wurtzite gallium(III) nitride (space group P6₃mc, #186), interstitial iridium atom, net spin 1 μB at charge 0 and 0 μB at charge -1 | r²SCAN + one-dimensional multiphonon theory with HSE06 coupling (remark: from an extrapolated curve; other routes probably dominate; such values missed their lab check badly, and real capture can be far faster) | hole capture cross section by direct multiphonon emission at 300 K for the defect in charge state -1 3.8e-22 cm²
AlMe2(OiPr) adsorbed on Ru(0001), with a full layer of H in fcc hollows, coverage 0.99 per nm², reacted: split into AlC4H10O (on Ru) and CH4 (with H from the surface, unbound), 1 Al-C bond opened | r²SCAN+rVV10 (remark: not checked against measurements; counts from the monomer, though the vapour can be largely dimers; other products may be lower) | reactive adsorption energy from the gas (negative if exothermic) -1.98 eV
(010)-oriented monoclinic HfO₂ between two (001)-oriented TiN electrodes, O atom (bonded to 1 Ti at 2.25 Å and 4 Hf at 2.27 to 2.50 Å; 2.2 Å into the monoclinic HfO2(010) from the electrode's outer plane) in a stack | LAK ΔSCF on r²SCAN geometries (remark: atoms' shifts narrowly missed their lab check; one small model of the interface; the stack has a lower, rebuilt form; the oxide's binding energies are probably too high) | O 1s binding energy relative to the Fermi level, calibrated to one measured line 531.44 eV
V_Lu at the Al/Lu-terminated L1_2 Al₃Lu(100) surface, ideal cut, lowest-energy termination | PBEsol (remark: not checked against measurements) | 300 °C effective formation energy referred to the bulk crystal at stoichiometry 0.59 eV
gaseous Ir(OH), name: hydroxoiridium | CCSD(T)//ωB97X-D3(BJ) (remark: not checked against measurements; a ground state's spin is unsure; not a one-electron transition, so may not be a spectrum's first strong band) | anion vertical detachment energy 1.51 eV
Pca2₁ Hf₀.₅Zr₀.₅O₂ with 6.25% Er on cation sites, compensated by vacancies on 1.56% of O sites, (111) film at +2% biaxial strain, one quasi-random Hf15Zr15Er2O63 cell | r²SCAN+rVV10 | density (ρ) 8.085 g/cm³ | effective frequency of the polar phonons 276 1/cm
a-HfO₂ surface, no adsorbates, etch step *Hf + *OH + HF(g) → *Hf-F + H2O(g) (HF turning OH into H2O; once the site has reacted with 1 HF), 1.19 nm² cell | RPBE//r²SCAN+rVV10 (remark: not checked against measurements; one patch of a glass that a learned potential made) | adsorption energy of the unreacted molecule (negative = exothermic) -0.14 eV | reaction energy from the separated reactants to the separated products -0.18 eV | ΔE_rxn (separated reactants → adsorbed products, before desorption) -0.28 eV | E_des of the gaseous product 0.10 eV
amorphous HfSiO4, reaction Si-O + H2 → Si-H + H-O of one molecule with one Si-O bond, at one 1.65 Å bond picked as typical, with the attacked Si bonded to 4 O, and the leaving O to 1 Si and 2 Hf at angles of 95° and 127° to the bond | rev-vdW-DF2 on r²SCAN+rVV10 geometries (remark: not checked against measurements; a learned potential made the glass; the search is unsure in glasses with a metal) | ΔE(free molecule + empty glass → pre-reaction complex) -0.03 eV
amorphous InGaZnO₄ with 6.9×10¹⁴ OH/cm², full inhibitor layer of aniline (bound by aniline + OH* → C6H6N* + H2O), 1.16 nm² cell, 4.3 molecules per nm² | r²SCAN+rVV10 (remark: one patch of a glass that a learned potential made; sensitive to the site; the slab has a lower form) | maximum gap diameter in the layer after loss of its most weakly bound molecule 2.6 Å | A_vdW/A_surface, with A_vdW the area covered by the molecules' van der Waals spheres 0.92 | maximum opening diameter 2.0 Å | mean height of the topmost atoms of the molecules above the surface 4.6 Å
nitrided SiO₂ on the 4H-SiC{0001} faces, Si atom (bonded to 4 C at 1.85 to 1.91 Å; 4.8 Å from the defect's centre; 5.8 Å into the 4H-SiC from the interface at the Si face (0001) of 4H-SiC) at interstitial H (charge -1; 2.5 Å into the 4H-SiC from the interface at the Si face (0001) of 4H-SiC) in a stack | r²SCAN ΔSCF on HSE06 geometries (remark: atoms' shifts narrowly missed their lab check; one small model of the interface; the frozen core made Si's shifts 12% too large in test molecules) | ΔBE (Si 2p, same atom, with defect minus without) -0.38 eV
(101) face of alpha-cristobalite SiO₂ carrying 4.9 hydroxyls per square nanometre as single silanols, O atom (in C4H10AlO4; bonded to 2 O) of the adsorbed product of the step O-AlMe(OiPr)* + O3 → O-Al(OiPr)(CH2-OOOH)* (earlier: AlMe2(OiPr) monomer binds at O-H and loses Me as CH4), coverage 0.61 per nm² | PBEsol ΔSCF on r²SCAN+rVV10 geometries (remark: not checked against measurements; the product may have lower forms; less sure, as electrons probably drifted into a level that the hole pulls down) | core-level O 1s binding-energy shift (relative to O bonded to 2 O in gaseous O3) -6.10 eV
unsupported 6-cation-layer HfO₂ (101) slab cleaved from the tetragonal P42/nmc phase, indexed on a 3.6 × 3.6 × 5.2 Å cell, bare, doped with 1 La for Hf and 1 F for O per 45 Å² cell, dopants in the second cation layer | r²SCAN+rVV10 (remark: not checked against measurements; the doped film is only metastable) | mean effective coordination number (ECoN) of La 8.0 | mean La bond distance 2.444 Å | average atoms-in-molecules (AIM) charge on lanthanum 2.16 e | mean number of cations bound to F 3 | mean F bond distance 2.280 Å | average atoms-in-molecules (AIM) charge on fluorine -0.81 e